{"compound": "In3Ga2Al2N7", "space_group": "I-4m2", "method": "LDA", "me* [mₑ]": 0.14}
{"compound": "AlGa3P3Sb", "space_group": "P3m1", "method": "HISS", "calculated band gap Eg [eV]": 0.75}
{"compound": "Mg2Zn2STe3", "space_group": "Pmm2", "system": "+1% uniaxial strain along [100]", "method": "r2SCAN", "lowest zone-centre optic mode frequency (negative when imaginary) [cm^-1]": 49.63, "average high-frequency dielectric constant": 5.974, "n∞ (orientational average)": 2.444}
{"compound": "Pb4CdS3Se2", "space_group": "R3m", "method": "MACE-MPA-0 (machine-learned potential)", "bulk modulus B0 [GPa]": 48}
{"compound": "Al2Tl2SSe3", "space_group": "P3m1", "method": "PBEsol", "formation enthalpy [eV per atom]": -0.71}
{"compound": "NiPtBr6", "space_group": "R-3", "method": "r2SCAN", "remark": "not the ground state", "mass per unit volume [g/cm3]": 6.112, "mean nearest-neighbour distance [Å]": 2.514, "lattice parameter a [Å]": 6.334, "unit-cell edge length c [Å]": 17.20, "average nearest-neighbor distance at the 2-coordinate Br site [Å]": 2.531}
{"compound": "SiGe", "space_group": "P21", "system": "uniaxial [100] strain of -2%", "experimental value": "Si0.5Ge0.5 (alloy, amorphous): optical gap = 1.45 eV (film, hydrogenated a-Si,Ge:H, about 50 at.% Ge, glow discharge, Tauc plot)", "method": "DD-r2SCANH", "calculated band gap Eg [eV]": 1.22}
{"compound": "AgZr6Al", "space_group": "P4/mmm", "system": "at the lattice parameters of MgZr6Al", "method": "r2SCAN", "DOS near EF (about ±0.2 eV) [states/eV per atom]": 0.943}
{"compound": "Mn3HgTe4", "space_group": "Pm", "method": "PBEsol", "remark": "not the ground state", "volume per atom [Å^3/atom]": 31.2}
{"compound": "Na2LiTlI4", "space_group": "Cmmm", "system": "+0.5% biaxial strain in the (010) plane", "method": "r2SCAN", "static dielectric constant": 14.5}
{"compound": "La2CuAu", "space_group": "Amm2", "method": "r2SCAN", "volume per atom [Å^3/atom]": 26.6}
{"compound": "BaScGeF", "space_group": "P4/nmm", "method": "PBEsol", "lowest zone-centre optic mode frequency (negative when imaginary) [cm^-1]": 54.53}
{"compound": "InAl4As3Sb2", "space_group": "Imm2", "method": "WC", "remark": "doubtful: it includes the strain energy of another functional's geometry", "formation enthalpy [eV per atom]": -0.27}
{"compound": "AuCuSn", "space_group": "I4/mmm", "method": "r2SCAN", "DOS near EF (about ±0.2 eV) [states/eV per atom]": 0.277}
{"compound": "In2Al2PAs3", "space_group": "P3m1", "system": "(10-10) in-plane biaxial strain of +1.2%", "method": "PBEsol", "volume per atom [Å^3/atom]": 25.1}
{"compound": "AuAgF6", "space_group": "P312", "method": "HSE06", "remark": "doubtful", "orientationally averaged effective hole mass (harmonic average) [mₑ]": 1.575}